non-crystalline In-Ga oxide of metal composition In:Ga = 1:5, In atom (with a share of the trapped electrons; neighbours O at 2.09, 2.11, 2.25 and 2.33 Å; nearest metal Ga at 2.63 Å; 2.56 Å from the defect) at interstitial H (charge -1; as a hydroxyl; nearest metals Ga at 2.4 Å, In at 2.6 Å, Ga at 2.6 Å, Ga at 2.9 Å and In at 3.2 Å) / r2SCAN ΔSCF (remark: not checked against measurements; a learned potential made the glass; metals trap two of the electrons, and in HSE06 such forms are almost never as stable as charge +1; includes a lasting rearrangement of the glass; without the cell's charged background, about 0.2 eV higher per unit of positive charge) / core-level In 3d binding-energy shift (relative to its element's mean in the defect-free film): -0.43 eV